Simulation summary

When Pt3Ag5 in P4/mmm, No. 123 is calculated with PET-OMAD-S (machine-learned potential), the elastic constant C44 is 55.20 GPa, the Poisson's ratio (Hill average) is 0.365, the longitudinal speed of sound in a polycrystal is 3.796 km/s, the transverse speed of sound in a polycrystal is 1.749 km/s and the elastic Debye temperature is 233.1 K.